Formula; System; Theory; Remark; Result
4-layer stack of BN in Ab Ca Bc Cb stacking; stacking sequence read from the bottom up, capital letters denote anions; rev-vdW-DF2 with spin-orbit coupling; not checked against measurements; "⟨φ⟩_2 − ⟨φ⟩_1 (layer averages of the electrostatic potential at the atoms, numbered from the lowest layer) -108.0 mV; ⟨φ⟩_3 − ⟨φ⟩_2 (layer averages of the electrostatic potential at the atoms, numbered from the lowest layer) -138.0 mV; ⟨φ⟩_4 − ⟨φ⟩_3 (layer averages of the electrostatic potential at the atoms, numbered from the lowest layer) -30.5 mV"
a 4-layer stack of WS2 in AbA BcB CaC BcB stacking; sites lettered from the bottom, anions in capitals; rev-vdW-DF2 with spin-orbit coupling; not checked against measurements; "⟨φ⟩_2 − ⟨φ⟩_1 (layer averages of the electrostatic potential at the atoms, numbered from the lowest layer) -51.7 mV; ⟨φ⟩_3 − ⟨φ⟩_2 (layer averages of the electrostatic potential at the atoms, numbered from the lowest layer) -59.7 mV; ⟨φ⟩_4 − ⟨φ⟩_3 (layer averages of the electrostatic potential at the atoms, numbered from the lowest layer) 50.7 mV"
3-layer stack of GaS in AbbA CaaC AccA stacking; stacking sequence read from the bottom up, capital letters denote anions; LDA; not checked against measurements; "⟨φ⟩_2 − ⟨φ⟩_1 (layer averages of the electrostatic potential at the atoms, numbered from the lowest layer) 30.1 mV; ⟨φ⟩_3 − ⟨φ⟩_2 (layer averages of the electrostatic potential at the atoms, numbered from the lowest layer) -5.9 mV"
van der Waals stack of 4 MoSe2 monolayers arranged as AbA/BcB/AbA/BcB; stacking sequence read from the bottom up, capital letters denote anions; HSE06 on r2SCAN+rVV10 geometries; not checked against measurements; "⟨φ⟩_2 − ⟨φ⟩_1 (layer averages of the electrostatic potential at the atoms, numbered from the lowest layer) -37.1 mV; ⟨φ⟩_3 − ⟨φ⟩_2 (layer averages of the electrostatic potential at the atoms, numbered from the lowest layer) 44.9 mV; ⟨φ⟩_4 − ⟨φ⟩_3 (layer averages of the electrostatic potential at the atoms, numbered from the lowest layer) -52.8 mV"
5-layer stack of MoS2 in AbA BcB CaC AcA CaC stacking; stacking sequence read from the bottom up, capital letters denote anions; HSE06 on r2SCAN+rVV10 geometries; not checked against measurements; "⟨φ⟩_2 − ⟨φ⟩_1 (layer averages of the electrostatic potential at the atoms, numbered from the lowest layer) -43.6 mV; ⟨φ⟩_3 − ⟨φ⟩_2 (layer averages of the electrostatic potential at the atoms, numbered from the lowest layer) -52.0 mV; ⟨φ⟩_4 − ⟨φ⟩_3 (layer averages of the electrostatic potential at the atoms, numbered from the lowest layer) -1.3 mV; ⟨φ⟩_5 − ⟨φ⟩_4 (layer averages of the electrostatic potential at the atoms, numbered from the lowest layer) -6.5 mV"
a 3-layer stack of MoSi2N4 in AbBcBbA BcCaCcB AbBcBbA stacking; sites lettered from the bottom, anions in capitals; HSE06 on r2SCAN+rVV10 geometries; not checked against measurements; "⟨φ⟩_2 − ⟨φ⟩_1 (layer averages of the electrostatic potential at the atoms, numbered from the lowest layer) 125.5 mV; ⟨φ⟩_3 − ⟨φ⟩_2 (layer averages of the electrostatic potential at the atoms, numbered from the lowest layer) -125.5 mV"
a 4-layer stack of InSe in AbbA BccB CbbC BccB stacking; sites lettered from the bottom, anions in capitals; r2SCAN+rVV10; not checked against measurements; "⟨φ⟩_2 − ⟨φ⟩_1 (layer averages of the electrostatic potential at the atoms, numbered from the lowest layer) 11.6 mV; number of electrons transferred per unit area from layer 1 to layer 2 above it 0.23 ×10¹² cm⁻²; ⟨φ⟩_3 − ⟨φ⟩_2 (layer averages of the electrostatic potential at the atoms, numbered from the lowest layer) -0.2 mV; number of electrons transferred per unit area from layer 2 to layer 3 above it -0.01 ×10¹² cm⁻²; ⟨φ⟩_4 − ⟨φ⟩_3 (layer averages of the electrostatic potential at the atoms, numbered from the lowest layer) -13.5 mV; number of electrons transferred per unit area from layer 3 to layer 4 above it 0.10 ×10¹² cm⁻²"
a stack of α-In2Se3-type In2S3 (fourfold side down), α-In2Se3-type In2S3 (fourfold side up) and α-In2Se3-type In2S3 (fourfold side up) (bottom to top) in AbBcA BaCcB CbAaC stacking; sites lettered from the bottom, anions in capitals; rev-vdW-DF2 with spin-orbit coupling; "not checked against measurements; rough, as the gap is nearly or fully closed"; "⟨φ⟩_2 − ⟨φ⟩_1 (layer averages of the electrostatic potential at the atoms, numbered from the lowest layer) -76.6 mV; ⟨φ⟩_3 − ⟨φ⟩_2 (layer averages of the electrostatic potential at the atoms, numbered from the lowest layer) 1122.5 mV"
a 5-layer stack of WSe2 in AbA CaC BcB AbA BaB stacking; sites lettered from the bottom, anions in capitals; LDA; not checked against measurements; "⟨φ⟩_2 − ⟨φ⟩_1 (layer averages of the electrostatic potential at the atoms, numbered from the lowest layer) 77.9 mV; ⟨φ⟩_3 − ⟨φ⟩_2 (layer averages of the electrostatic potential at the atoms, numbered from the lowest layer) 65.4 mV; ⟨φ⟩_4 − ⟨φ⟩_3 (layer averages of the electrostatic potential at the atoms, numbered from the lowest layer) 64.5 mV; ⟨φ⟩_5 − ⟨φ⟩_4 (layer averages of the electrostatic potential at the atoms, numbered from the lowest layer) -12.1 mV"
4-layer stack of H-MoTe2 in AbA CaC AbA BaB stacking; stacking sequence read from the bottom up, capital letters denote anions; optB86b-vdW; not checked against measurements; "⟨φ⟩_2 − ⟨φ⟩_1 (layer averages of the electrostatic potential at the atoms, numbered from the lowest layer) 60.4 mV; ⟨φ⟩_3 − ⟨φ⟩_2 (layer averages of the electrostatic potential at the atoms, numbered from the lowest layer) -51.4 mV; ⟨φ⟩_4 − ⟨φ⟩_3 (layer averages of the electrostatic potential at the atoms, numbered from the lowest layer) -10.6 mV"
a stack of α-In2Se3-type Ga2Se3 (fourfold side down), α-In2Se3-type Ga2Se3 (fourfold side up) and α-In2Se3-type Ga2Se3 (fourfold side down) (bottom to top) in AbBcA BaCcB CaAbC stacking; sites lettered from the bottom, anions in capitals; rev-vdW-DF2; not checked against measurements; "⟨φ⟩_2 − ⟨φ⟩_1 (layer averages of the electrostatic potential at the atoms, numbered from the lowest layer) 54.7 mV; ⟨φ⟩_3 − ⟨φ⟩_2 (layer averages of the electrostatic potential at the atoms, numbered from the lowest layer) -34.2 mV"